compound  symmetry  system  functional  remark  result
In₄As₃Sb  Amm2  -  PBEsol  -  density 5.608 g/cm³; mean distance to the nearest neighbour 2.660 Å
demicheleite-(Br) (BiSBr)  Pnma  -1.5% biaxial strain in the (100) plane  PBE+D3(BJ)  -  longest distance from Bi to its first shell of neighbours 3.033 Å; strain normal to the (100) plane 1.283 %
Cs2CuCrF6  I4/mmm  -  r²SCAN  -  largest spin moment on one atom 2.880 μB
K₂Au₄CdS₄  Ibam  (010) in-plane biaxial strain of +1%  PBE  -  longest distance from S to its first shell of neighbours 2.329 Å
GeHf₅N₈  Pm  -  PET-OMAD-S+D3(BJ) (machine-learned potential)  without LO-TO splitting  highest zone-center phonon frequency 886 cm⁻¹
YSc₂InN₄  Cmme  -  PW91  -  hole mass (harmonic mean over directions) 0.362 m_e
Fe₄GeSi₃  R3  -  PET-OMat-S (machine-learned potential)  -  elastic constant C44 118.3 GPa
VHfTaC₃  P3m1  (0001) in-plane biaxial strain of +1%  PBE  -  volume 11.1 Å³ per atom
FeCo2S4  C2/m  -  PET-OMat-S (machine-learned potential)  -  shear modulus (Hill average) 56.78 GPa; Young's modulus (Hill average) 138.5 GPa; Poisson's ratio (Hill average) 0.219; longitudinal speed of sound in a polycrystal 5.490 km/s; transverse speed of sound in a polycrystal 3.292 km/s; elastic Debye temperature 453.4 K
GdCdBi₂  P6/mmm  -  PBE+U  -  volume 30.7 Å³ per atom
VWO4  Pc  -  PBEsol  -  calculated band gap 0.00 eV
CoPtCu  P3m1  +1.5% biaxial strain in the (0001) plane  PET-OMat-S (machine-learned potential)  -  volume 13.4 Å³ per atom